With r2SCAN, we obtain for Ru$_8$Gd$_2$KSi$_4$As$_4$ (space group P4/mmm, tetragonal) a volume of 20 Å³/atom. With r2SCAN, we obtain for Ti$_3$HfN$_4$ (100) (space group Pm$\bar{3}$m, cubic) a surface energy of 1.5 J/m2. With PBEsol, we obtain for SnHgCu$_2$Te$_4$ (space group Pnma, orthorhombic) an energy of formation of -0.1 eV/atom. Calculations on CoNbSi (space group F$\bar{4}$3m, cubic) with r2SCAN yield a net moment of 0.0 μB/atom. Calculations on BiAsO$_4$ (space group C2/c, monoclinic) with DD-RSH-CAM with spin-orbit coupling yield a computed band gap of 4.4 eV. With r2SCAN, we obtain for Pt$_2$NiMo$_3$ (31$\bar{1}$) (space group P2$_1$/m, monoclinic) (NSP calculation) a work function of 4.8 eV. Calculations on SnPt$_3$HfSc$_2$Sb$_2$ (space group P$\bar{4}$m2, tetragonal) with r²SCAN+rVV10 yield a volume of 21 Å³/atom. Calculations on wurtzite BP (space group P6$_3$mc, hexagonal) (gap: HSE06, wavelength: 589, thickness: 500) with an independent-particle absorption spectrum (r²SCAN, shifted to HSE06's gap) yield a computed height of the onset of absorption above the band gap of 2.14 eV, a refractive index at 589 nm of 2.95 and a birefringence at 589 nm of 0.083. When BP (F-43m) is measured, the refractive index is 3.